compound & symmetry & system & method & result & expt. \\
\hline
Cs4SiGeS6 & Cm & at 4 GPa & HSE06 & lowest optical phonon at the zone centre (negative if imaginary) 24.17 cm⁻¹ & - \\
Zn3Rh6Nb2Hf & #71 & - & HSE06 & energy of formation -0.80 eV/atom & - \\
hafnium orthosilicate & #125 & - & SevenNet-0+D3(BJ) (machine-learned potential) & energy of formation -3.19 eV/atom & HfSiO4 (hafnon (zircon structure), I41/amd): formation enthalpy = -2050.6 kJ/mol, or -3.5422 eV/atom (298 K, drop solution calorimetry) \\
Bi2OS2 & Ibam & +1.5% shear strain between [100] and [001] & r²SCAN & energy relative to the unstrained cell -0.226 meV/atom; shear stress -0.032 GPa & - \\